Within r²SCAN, rhombohedral Zr$_4$CN$_3$ (space group R$\bar{3}$m) (at 6 GPa) is found to have a calculated VBM–CBM gap of 0.00 eV.

Within HSE, Ti4NiCu3 (space group P4mm) is found to have a density of states N(E) averaged over approximately E$_F$ ± 0.2 eV of 0.460 states/eV per atom, a VRH shear modulus G of 68.35 GPa, a Young's modulus (Voigt–Reuss–Hill average) of 177.3 GPa, an elastic constant C$_{11}$ of 238.1 GPa, an elastic constant C$_{12}$ of 81.99 GPa and an elastic constant C$_{13}$ of 118.1 GPa.